First-principles data

Within r2SCAN + SOC, CsVH2Br8 (P-1, no. 2) is found to have a valence-band spin-splitting energy of 0.00 meV, a valence-band spin-splitting constant of 0.00 eV Å, a conduction-band spin splitting Δ_c of 0.00 meV and a conduction-band spin-splitting constant α of 0.00 eV Å.

Within r2SCAN + SOC, AuPaCl6 (P-1, no. 2) is found to have a valence-band spin-splitting energy of 0.00 meV, a valence-band spin-splitting constant of 0.00 eV Å, a conduction-band spin splitting Δ_c of 0.00 meV and a conduction-band spin-splitting constant α of 0.00 eV Å.

Within r2SCAN + SOC, K3Tl3SnO8 (R-3m, no. 166) is found to have a valence-band spin-splitting energy of 0.00 meV, a valence-band spin-splitting constant of 0.00 eV Å, a conduction-band spin splitting Δ_c of 0.00 meV and a conduction-band spin-splitting constant α of 0.00 eV Å.

Ag2BeSiO4 (Pca2_1, no. 29) was studied in r2SCAN + SOC, where its valence-band spin-splitting energy equals 0.00 meV and its conduction-band spin splitting Δ_c equals 0.00 meV.

LaAuOSe (P2_1, no. 4) was studied in r2SCAN + SOC, where its valence-band spin-splitting energy equals 93 meV, its valence-band spin-splitting constant equals 0.67 eV Å, its conduction-band spin splitting Δ_c equals 7 meV and its conduction-band spin-splitting constant α equals 0.22 eV Å.

CaAg2GeF8 (P2/m) was studied in r2SCAN + SOC, where its valence-band spin-splitting energy equals 0.00 meV, its valence-band spin-splitting constant equals 0.00 eV Å, its conduction-band spin splitting Δ_c equals 0.00 meV and its conduction-band spin-splitting constant α equals 0.00 eV Å.

Within r2SCAN + SOC, LiTlPtF6 (P-31c, no. 163) is found to have a valence-band spin-splitting energy of 0.00 meV, a valence-band spin-splitting constant of 0.00 eV Å, a conduction-band spin splitting Δ_c of 0.00 meV and a conduction-band spin-splitting constant α of 0.00 eV Å.

NaLiCuH3 (P2_1/m, no. 11) was studied in r2SCAN + SOC, where its valence-band spin-splitting energy equals 0.00 meV, its valence-band spin-splitting constant equals 0.00 eV Å, its conduction-band spin splitting Δ_c equals 0.00 meV and its conduction-band spin-splitting constant α equals 0.00 eV Å.

Within r2SCAN + SOC, RbAuS3 (C2/c) is found to have a valence-band spin-splitting energy of 0.00 meV, a valence-band spin-splitting constant of 0.00 eV Å, a conduction-band spin splitting Δ_c of 0.00 meV and a conduction-band spin-splitting constant α of 0.00 eV Å.

Within r2SCAN + SOC, Cs2RbHgH5 (I4/mcm, no. 140) is found to have a valence-band spin-splitting energy of 0.00 meV, a valence-band spin-splitting constant of 0.00 eV Å, a conduction-band spin splitting Δ_c of 0.00 meV and a conduction-band spin-splitting constant α of 0.00 eV Å.

Within r2SCAN + SOC, C16H8N2 (P-1, no. 2) is found to have a valence-band spin-splitting energy of 0.00 meV, a valence-band spin-splitting constant of 0.00 eV Å, a conduction-band spin splitting Δ_c of 0.00 meV and a conduction-band spin-splitting constant α of 0.00 eV Å.

C5H4LiNO3S (P-1, no. 2) was studied in r2SCAN + SOC, where its valence-band spin-splitting energy equals 0.00 meV, its valence-band spin-splitting constant equals 0.00 eV Å, its conduction-band spin splitting Δ_c equals 0.00 meV and its conduction-band spin-splitting constant α equals 0.00 eV Å.

InClF2 (P4_2/mnm, no. 136) was studied in r2SCAN + SOC, where its valence-band spin-splitting energy equals 0.00 meV, its valence-band spin-splitting constant equals 0.00 eV Å, its conduction-band spin splitting Δ_c equals 0.00 meV and its conduction-band spin-splitting constant α equals 0.00 eV Å.

Within r2SCAN + SOC, C14H19N3O3 (P-1, no. 2) is found to have a valence-band spin-splitting energy of 0.00 meV, a valence-band spin-splitting constant of 0.00 eV Å, a conduction-band spin splitting Δ_c of 0.00 meV and a conduction-band spin-splitting constant α of 0.00 eV Å.

Bi4Se3S3 (Pmc2_1, no. 26) was studied in r2SCAN + SOC, where its valence-band spin-splitting energy equals 19 meV and its conduction-band spin splitting Δ_c equals 27 meV.

Within r2SCAN + SOC, BaHgO2 (P6_322, no. 182) is found to have a valence-band spin-splitting energy of 50 meV, a valence-band spin-splitting constant of 0.58 eV Å and a conduction-band spin splitting Δ_c of 0.00 meV.

Cs3Ag2PdF9 (P-3m1, no. 164) was studied in r2SCAN + SOC, where its valence-band spin-splitting energy equals 0.00 meV, its valence-band spin-splitting constant equals 0.00 eV Å, its conduction-band spin splitting Δ_c equals 0.00 meV and its conduction-band spin-splitting constant α equals 0.00 eV Å.

Ag2SnCl4 (I41/amd) was studied in r2SCAN + SOC, where its valence-band spin-splitting energy equals 0.00 meV, its valence-band spin-splitting constant equals 0.00 eV Å, its conduction-band spin splitting Δ_c equals 0.00 meV and its conduction-band spin-splitting constant α equals 0.00 eV Å.

BaGa4O7 (C2/c) was studied in r2SCAN + SOC, where its valence-band spin-splitting energy equals 0.00 meV, its valence-band spin-splitting constant equals 0.00 eV Å, its conduction-band spin splitting Δ_c equals 0.00 meV and its conduction-band spin-splitting constant α equals 0.00 eV Å.

RbAlF4 (rubidium tetrafluoroaluminate) (Pmmn, no. 59) was studied in r2SCAN + SOC, where its valence-band spin-splitting energy equals 0.00 meV, its valence-band spin-splitting constant equals 0.00 eV Å, its conduction-band spin splitting Δ_c equals 0.00 meV and its conduction-band spin-splitting constant α equals 0.00 eV Å.

KC6O3NH2Cl2 (P-1, no. 2) was studied in r2SCAN + SOC, where its valence-band spin-splitting energy equals 0.00 meV, its valence-band spin-splitting constant equals 0.00 eV Å, its conduction-band spin splitting Δ_c equals 0.00 meV and its conduction-band spin-splitting constant α equals 0.00 eV Å.

Within r2SCAN + SOC, RbLiBrCl (Cmcm) is found to have a valence-band spin-splitting energy of 0.00 meV, a valence-band spin-splitting constant of 0.00 eV Å, a conduction-band spin splitting Δ_c of 0.00 meV and a conduction-band spin-splitting constant α of 0.00 eV Å.

Within r2SCAN + SOC, BaY3F11 (Pmma, no. 51) is found to have a valence-band spin-splitting energy of 0.00 meV, a valence-band spin-splitting constant of 0.00 eV Å, a conduction-band spin splitting Δ_c of 0.00 meV and a conduction-band spin-splitting constant α of 0.00 eV Å.

Within r2SCAN + SOC, TaIrCuAl (F-43m) is found to have a valence-band spin-splitting energy of 22 meV, a valence-band spin-splitting constant of 0.22 eV Å, a conduction-band spin splitting Δ_c of 0.00 meV and a conduction-band spin-splitting constant α of 0.17 eV Å.

Within r2SCAN + SOC, Na2HI (P4/nmm) is found to have a valence-band spin-splitting energy of 0.00 meV, a valence-band spin-splitting constant of 0.00 eV Å, a conduction-band spin splitting Δ_c of 0.00 meV and a conduction-band spin-splitting constant α of 0.00 eV Å.

C12H17ClFNO (P21) was studied in r2SCAN + SOC, where its valence-band spin-splitting energy equals 0.00 meV and its conduction-band spin splitting Δ_c equals 0.00 meV.

Within r2SCAN + SOC, C12H32N2O9 (C2, no. 5) is found to have a valence-band spin-splitting energy of 0.00 meV and a conduction-band spin splitting Δ_c of 0.00 meV.

C20H15Br2NO (P-1, no. 2) was studied in r2SCAN + SOC, where its valence-band spin-splitting energy equals 0.00 meV, its valence-band spin-splitting constant equals 0.00 eV Å, its conduction-band spin splitting Δ_c equals 0.00 meV and its conduction-band spin-splitting constant α equals 0.00 eV Å.

Within r2SCAN + SOC, C8H8N2OS (P-1) is found to have a valence-band spin-splitting energy of 0.00 meV, a valence-band spin-splitting constant of 0.00 eV Å, a conduction-band spin splitting Δ_c of 0.00 meV and a conduction-band spin-splitting constant α of 0.00 eV Å.

Within r2SCAN + SOC, CsRb3Zn2Pb2 (Pm, no. 6) is found to have a valence-band spin-splitting energy of 15 meV, a conduction-band spin splitting Δ_c of 30 meV and a conduction-band spin-splitting constant α of 0.78 eV Å.

Within r2SCAN + SOC, Rb2Li2PdO4 (C2/m) is found to have a valence-band spin-splitting energy of 0.00 meV, a valence-band spin-splitting constant of 0.00 eV Å, a conduction-band spin splitting Δ_c of 0.00 meV and a conduction-band spin-splitting constant α of 0.00 eV Å.

RbAcTiS4 (P2_1/m, no. 11) was studied in r2SCAN + SOC, where its valence-band spin-splitting energy equals 0.00 meV, its valence-band spin-splitting constant equals 0.00 eV Å, its conduction-band spin splitting Δ_c equals 0.00 meV and its conduction-band spin-splitting constant α equals 0.00 eV Å.